Task: estimate the r2SCAN with hybrid band edges result for the a-Al₀.₆Zr₀.₄O₁.₇/GaN insulator-semiconductor interface (remark: a learned potential made the glass).
Answer: valence band discontinuity ΔEv (positive if higher in GaN) 1.236 eV

Task: estimate the r2SCAN with HSE06 band edges result for a-HfO₂ covered by crystalline Re₃Cu, interfacial oxygen 7 nm⁻² (remark: a learned potential made the glass; doubtful).
Answer: hole injection barrier 2.752 eV

Task: estimate the r2SCAN with HSE06 band edges result for largely disordered Ba on amorphous ZrO2 with 4.5 O/nm² between them (remark: a learned potential made the glass; doubtful).
Answer: hole injection barrier 4.444 eV

Q: What does r2SCAN with hybrid band edges give for the a-TiO₁.₂₂N₀.₅₂/GaN insulator-semiconductor interface (remark: a learned potential made the glass)?
A: The valence band discontinuity ΔEv (positive if higher in GaN) is -0.108 eV.